DFT results

A15 trimolybdenum silicide (Pm3̄n), (100) face; r2SCAN; surface energy σ: 2.78 J/m^2
Cd2SeS (I-42d), (102) surface; r2SCAN+rVV10; surface energy σ: 0.53 J/m^2
AlFe₃Si₂ (P6/mmm), (112̄0) face; r2SCAN; surface energy σ: 2.21 J/m^2
Ti₆Zn₃Li₃O₁₆ (P2₁), (001) face; r2SCAN; surface energy σ: 0.96 J/m^2
GaZn₃Sc₄ (R3̄m), (0001) face; r2SCAN; surface energy σ: 1.56 J/m^2
Fe₈MnTa₃ (R3m), (101̄4) face; r2SCAN; surface energy σ: 2.87 J/m^2
ordered In₀.₅Ga₁.₅O₃ (Cm), (101̄) face; r2SCAN (remark: may be polar); surface energy σ: 0.89 J/m^2
MgNi2F6 (P-31m), (10-12) surface; r2SCAN+U; surface energy σ: 0.86 J/m^2